First-principles data

| formula | space group | system | functional | remark | result |
|---|---|---|---|---|---|
| θ-Al2O3 | C2/m, #12 | V_Al-H_i, charge -1, spin 1/2, on the Al site with 4 O at a mean 1.77 Å, about Cs symmetry, nucleus: Al with 4 O at 1.75 to 1.80 Å, 4.32 Å from the atom with the most spin, mean of 2 alike | PBEsol on HSE06 geometries | - | ²⁷Al CQ 5.47 MHz; integrated spin magnetization in the atom's Voronoi volume 0.001 electrons |
| cation-deficient wurtzite Al0.75Sc0.25N with 2.08% of cation sites vacant to compensate Si on 6.25% of cation sites | - | (0001) film, in-plane biaxial strain +2%, a single quasi-random Al32Sc12Si3N48 configuration, best (lowest) unconstrained path found for reversing P in 48 f.u. | DFT (PBEsol) | not checked against measurements | barrier height for polarization switching 52.5 meV per formula unit |
| amorphous In-Ga oxide (In:Ga = 1:2) | - | O atom (bonded to 1 In and 2 Ga at 1.89 to 2.11 Å) (the lower in coupling of 2 such), defect-free, quenched sample 5 | r2SCAN meta-GGA | such values missed their lab check; a learned potential made the glass | electric quadrupole coupling constant C_Q of the O-17 nucleus 3.57 MHz; quadrupolar asymmetry parameter ηQ 0.29 |
| transfer of H from adsorbed Rh(Me-amd)(CO)2 to the surface, giving Rh(CH3NC(CH3)NCH2)(CO)2* and H*, on Rh(111) carrying 5.7 NH per nm² | - | 1.57 nm² cell, Me-amd: N,N'-dimethylacetamidinate | rev-vdW-DF2 | this method missed its lab check on clean surfaces' barriers | ETS − EIS, with the adsorbed reactant as initial state 0.78 eV; transition-state energy referenced to the vapor-phase reactant -1.57 eV; difference in gas-referenced transition-state energy between the covered and clean surfaces (covered − clean) 1.28 eV |
| cuprite (Cu2O) | - | Cl_O-N_O, defect charge of 0 | r2SCAN meta-GGA | - | QTAIM charge of a single Cu atom 3.3 Å away from the defect centre 0.49 e; Cu Bader charge (mean of 2 atoms, 3.6 Å from defect centre) 0.50 e; Cu Bader charge (mean of 2 atoms, 3.9 Å from defect centre) 0.54 e; Cu Bader charge (mean of 2 atoms, 4.2 Å from defect centre) 0.57 e; QTAIM charge of a single Cu atom 4.5 Å away from the defect centre 0.56 e; QTAIM charge of a single O atom 4.7 Å away from the defect centre -1.10 e |
| In-Ga-Zn oxide (amorphous, 3:2:1 metal atomic ratio) | - | O atom (neighbours Ga at 1.81 Å (which has 4 O), Zn at 1.94 Å (3 O), In at 2.09 Å (5 O); 2.86 Å from the defect) at an O vacancy (charge 0; the missing O was bonded to 1 Ga and 3 Zn; nearest metals Zn at 1.6 Å, Ga at 1.7 Å, Zn at 2.3 Å, Zn at 2.5 Å and In at 3.2 Å) | r2SCAN with half a core hole | such values missed their lab check; a learned potential made the glass | O K-edge absorption onset shift relative to the same atom without the defect 0.23 eV; ΔE_centroid (O K-edge XAS, relative to the same atom without the defect) -0.09 eV |
| SiH(NMe2)3 adsorbed on bare wurtzite ZnO(10-10) | - | intact molecule, surface coverage 0.75 nm^-2 | rev-vdW-DF2//r2SCAN+rVV10 | not checked against measurements; partly dissociated, with a bond stretched by over 18%; at best metastable, as a reacted form is lower in r2SCAN+rVV10 | adsorption energy (negative if bound) -2.03 eV |
| cubic RhAl | Pm-3m, #221 | point defect Nb_Rh | optB86b-vdW on r2SCAN geometries | not checked against measurements | solution energy of Nb relative to bulk Nb and bulk Rh 2.82 eV |
| monoclinic ZrO2 | P21/c, #14 | C_O-Ga_Zr, charge +2, spin 1/2, on the O site with 3 Zr at a mean 2.09 Å, about C1 symmetry, nucleus: Zr with 7 O at 2.05 to 2.28 Å, 3.11 Å from the atom with the most spin | r2SCAN on HSE06 geometries | the isotropic part is numerically unsure by about 3 MHz; the isotropic part lacks core polarization; in a test radical the isotropic part was over 25% off the all-electron value | isotropic hyperfine parameter a for zirconium-91 -10.5 MHz |
| normal Si–Si bond plus 2 extra Cl atoms near the interface of SiO2 with Si(001) (model 2) | - | 1.9 Å from interface 1 on the Si side | r2SCAN meta-GGA | one site in one model; the defect moves or rebonds away from this site; its rebonding leaves an atom further out short of a bond; not checked against measurements | total detachment energy of 2 Cl to free atoms at unchanged charge state +2 5.08 eV; total detachment energy of 2 Cl to free atoms at unchanged charge state +1 5.29 eV |
| cubic ZnS (F-43m) doped with Cl on 3.12% of the S sites (8.0×10²⁰ cm⁻³) | - | neutral dopants arranged periodically, fixed undoped r2SCAN cell, without spin-orbit interaction | r2SCAN meta-GGA | not checked against measurements; the sampled k-points may miss some valleys | penetration of the Fermi level into the conduction band of the impurity-free host with as many electrons in a uniform positive background 1.013 eV |
| tetragonal BaTiO3 | P4mm | interstitial Mn | DD-RSH-CAM | the perfect host is probably unstable at 0 K; a lower state may be missing; this method missed its lab check on levels | no-phonon line energy for hole trapping by the defect in charge state +2 3.13 eV; lattice relaxation energy for hole capture by the +2 charge state 1.48 eV; average phonon energy ⟨ħω⟩ for hole trapping at a defect of charge +2 68 meV; S (Huang–Rhys, lower bound) for h⁺ capture at q = +2 21.6; classical activation energy for non-radiative capture of a hole by the defect with charge +2 0.46 eV; PL peak position for radiative hole capture by the +2 charge state 1.65 eV |
| C | Fd-3m | Al on C's site next to Al on C's site, charge +1, spin 1/2, about Cs symmetry, nucleus: C with 3 C at 1.50 to 1.51 Å and 1 Al at 1.94 Å, with the most spin | HSE06 hybrid DFT | - | ¹³C hyperfine A-tensor eigenvalue closest to zero 28.0 MHz; principal ¹³C hyperfine coupling constant of intermediate magnitude 28.7 MHz; largest-magnitude principal value of the ¹³C hyperfine tensor 152 MHz; core-polarization contribution to the ¹³C isotropic hyperfine coupling constant -47.4 MHz |
| amorphous Al2O3 capacitor with TaN(001) electrodes and 4.8 excess O atoms per nm² | - | O atom (bonded to 3 Al at 1.75 to 1.84 Å; 2.8 Å from the defect's centre; 3.6 Å into the amorphous Al2O3 from the electrode's outer plane) at interstitial O (2.0 Å into the amorphous Al2O3 from the electrode's outer plane) in a stack | LAK ΔSCF on r2SCAN geometries | atoms' shifts narrowly missed their lab check; one small model of the interface; the stack has a lower, rebuilt form; includes a wider rearrangement of the stack; atoms move off their sites; the oxide's binding energies are probably too high | O 1s BE (vs. EF, calibrated to one measured line) 531.19 eV |
| alpha-AlF3 (01-12) slab with one surplus AlF3 formula unit on the surface | - | ligand transfer F* + HI → I* + HF, which hands I to the added Al atom (originally bonded to 5 F), simulation cell with a 1.92 nm² cross-section parallel to the surface | HSE06-D3(BJ)//r2SCAN+rVV10 | not checked against measurements | E_ads before reaction (negative = bound) -0.82 eV; energy of reaction between the separated reactants and the separated products 0.33 eV; final-state energy before desorption, relative to the separated reactants -0.13 eV; E_des of the gaseous product 0.46 eV |
| excess oxygen atom in a-W2C | - | one simulated sample, most stable site, local environment of W at 2.08, 2.14, 2.14 and 2.15 Å, neglecting zero-point motion | r2SCAN meta-GGA | not checked against measurements; a learned potential made the glass | lowest site solution energy per atom referenced to gaseous O2 in its triplet state -2.52 eV |
| cubic Pd | Fm-3m, #225 | point defect I_i, lowest-energy site, I coordinated by 10 Pd, host Pd pushed off lattice sites | r2SCAN meta-GGA | run without spin, though r2SCAN would give the crystal moments | I vibrational energy ħω (lowest of three modes, frozen host lattice) 21 meV; I vibrational energy ħω (middle of three modes, frozen host lattice) 21 meV; energy of the highest of the three local vibrational modes of I in a frozen host lattice 28 meV |
| reactant complex of the gas-phase ligand exchange Cu(acac)2 + AlI3 → Cu(acac)I + Al(acac)I2 | - | doublet; acac: acetylacetonate | r2SCAN-D4//ωB97X-D3(BJ) | not checked against measurements | enthalpy change from the free reactants at 298 K -145.7 kJ mol⁻¹ |
| bare monoclinic-phase HfO2 (-111) substrate | - | W atom (in F4W; bonded to 4 F, and to 2 O of the surface) of the adsorbed product of the step WF5* → WF4* + F* (earlier: WF6 dissociates at its bond to F), surface coverage 0.76 nm⁻² | PBEsol ΔSCF on r2SCAN+rVV10 geometries | not checked against measurements; the product may have lower forms; less sure, as electrons probably drifted into a level that the hole pulls down; less sure for a transition metal in a compound | ΔBE(W 4f7/2) vs. gas-phase WF6 (reference W bonded to 6 F) -4.00 eV |
| GaP(001)-2×4 mixed-dimer surface, clean | - | reaction PH2C(CH3)3(g) → PHC(CH3)3* + H* (dissociative adsorption; PHC(CH3)3 goes to the Ga atom and H to the P atom) at the two atoms of one dimer (bare Ga and bare P), calculated in a cell of 2.36 square nanometers | HSE06-D3(BJ)//r2SCAN+rVV10 | its k-points omit Γ, so the gap may be too wide | calculated HOMO–LUMO gap of the thin slab before reaction (including surface states) 1.94 eV; slab HOMO energy vs. vacuum before reaction -5.05 eV; E_LUMO − E_vac of the slab before reaction -3.12 eV; calculated band gap Eg of the thin slab with surface states at the transition-state geometry 1.91 eV; calculated thin-slab Eg including surface states in the adsorbed-product state 1.92 eV |
| rhombohedral LaAlO3 | R-3c | interstitial Au | r2SCAN meta-GGA | the guest may have taken a host atom's site | net atomic charge of Au from Bader analysis, defect charge state -1 -0.76 e |
| gaseous Mo(CO)4(SMe2) | - | name: tetracarbonyl(dimethyl sulfide)molybdenum | G0W0@ωB97X-D3(BJ)//ωB97X-D3(BJ) | not checked against measurements | EB of occupied level 7 (numbered from the HOMO, degenerate levels grouped) 13.8 eV; EB of occupied level 8 (numbered from the HOMO, degenerate levels grouped) 14.2 eV; EB of occupied level 9 (numbered from the HOMO, degenerate levels grouped) 14.4 eV; EB of occupied level 10 (numbered from the HOMO, degenerate levels grouped) 14.7 eV; EB of occupied level 11 (numbered from the HOMO, degenerate levels grouped) 14.8 eV; EB of occupied level 12 (numbered from the HOMO, degenerate levels grouped) 15.0 eV |
| the gas-phase ligand exchange TaF5 + SiCl(CH3)3 → TaClF4 + SiF(CH3)3 | - | - | ωB97X-D3(BJ) | - | ΔrS(298 K, 1 bar) 9.0 J/(mol K); change in zero-point energy on reaction -0.1 kJ mol⁻¹ |
| In-Ga-Zn oxide (amorphous, 5:1:6 metal atomic ratio) | - | O atom (bonded to 3 In and 1 Zn; 2.61 Å from the defect) at an O vacancy with one H 2.5 Å away (charge -1; as H on metal; the missing O was bonded to 2 In and 2 Zn; the metals nearest to the vacant site are In at 1.6 Å, In at 1.9 Å, In at 2.5 Å, Zn at 2.5 Å and Zn at 2.8 Å) | HSE06 on r2SCAN geometries | such values missed their lab check; a learned potential made the glass; it may ionize in a larger cell; metals trap two of the electrons, and in HSE06 such forms are almost never as stable as charge +1; includes a lasting rearrangement of the glass | electric quadrupole coupling constant C_Q of the O-17 nucleus 2.93 MHz |
| α-As2Se3 | - | point defect Be_As, 4e Wyckoff site, 3 Se neighbours, mean distance 2.42 Å | DD-RSH-CAM | a further charge may be stable; this method missed its lab check | maximum stable charge state, q_max 1 e; q_min (lowest stable charge state) -1 e |
| splitting of Al(C2H5)3* into Al(C2H5)2* and C2H5* on the aluminum-terminated (110) face of Al3Ti already carrying 17.9 adsorbed titanium atoms per square nanometer | - | 1.4 nm² of surface per periodic cell | rev-vdW-DF2 | this method missed its lab check on clean surfaces' barriers; the program warned about an electronic state; no saddle, and the path may rise further | energy of the highest point on the proposed path relative to the gas-phase reactant -3.66 eV |
| Si | - | Ga_Si-S_Si, charge 0, spin 1/2, about C3v symmetry, nucleus: Si with 4 Si at 2.35 to 2.37 Å, 3.78 Å from the atom with the most spin, mean of 6 alike | r2SCAN on HSE06 geometries | probably depends on the cell's size; the isotropic part lacks core polarization | isotropic ²⁹Si hyperfine parameter A_iso -17.2 MHz; ²⁹Si dipolar hyperfine coupling T (A∥ = a_iso + 2T) -0.93 MHz |
| excess fluorine atom in a-WSi2 | - | individual cell, minimum-energy site, local environment: Si at 1.65, 2.71, 2.72 Å | r2SCAN meta-GGA | a most stable site has a host atom moved to another place, and a lower one may have been missed; a learned potential made the glass | vibrational frequency ν_min of F (lowest of 3 modes, fixed host) 136 1/cm; ν2 of F (fixed host, ν1 ≤ ν2 ≤ ν3) 277 1/cm; F vibrational frequency (frozen host, highest of three modes) 587 1/cm |
| oxidation of the Ge–Ge bond in the germanium cluster model Ge(OH)F2–GeH3 by peracetic acid in aqueous solution | - | microsolvated by 3 additional H2O, c(etchant) = 1 mol/L, oxidation in multiple steps | LC-ωPBE-D3(BJ)/SMD//B3LYP-D4 | this method missed its lab check; no saddle was found, so a constrained structure stands in for it | free energy of TS1 (forming Ge-O, breaking Ge-Ge) relative to isolated reactants at 25 °C 35.2 kJ mol⁻¹ |
| W at the Rh(111)/TaN(0001) coincidence interface with Ta-terminated WC-type TaN | - | one solute per 1.00 nm² of interface, lattice-matched at 16:13 surface cells with a 13.9° twist, mismatch strain of 1.5% and 1.5% taken up by TaN | r2SCAN meta-GGA | this method missed its lab check; an idealized interface, with no sites tried inside the TaN; the host has moments that may be an artifact; the conductor would break within itself first | Rice-Wang embrittlement energy per solute atom, signed negative for embrittlers and positive for cohesion enhancers, solute ending up on the TaN fracture surface 2.46 eV; change in ideal work of separation per unit area on solute segregation, solute remaining on the TaN surface 0.39 J/m^2 |
| step H2O* + Cl* → HCl* + OH* on θ-CuAl2(101) terminated by Al/Cu | - | - | harmonic transition-state theory on rev-vdW-DF2 | this method missed its lab check on barriers | log10(kf/s⁻¹) at 200 °C, per site at unit coverages 7.1; log10(kf/s⁻¹) at 300 °C, per site at unit coverages 8.1; log10(kf/s⁻¹) at 400 °C, per site at unit coverages 8.8; log10 kb (s⁻¹ per site, unit coverages) at 300 °C 12.1 |
| HfZrO4 | Pc | Ti on Hf's site next to interstitial H, polar orthorhombic phase, Hf and Zr in alternate (001) planes, charge 0, spin 1/2, about C1 symmetry, nucleus: Zr with 7 O at 2.04 to 2.26 Å, 3.33 Å from the atom with the most spin | r2SCAN on HSE06 geometries | - | integrated spin magnetization in the atom's Voronoi volume 0.006 electrons |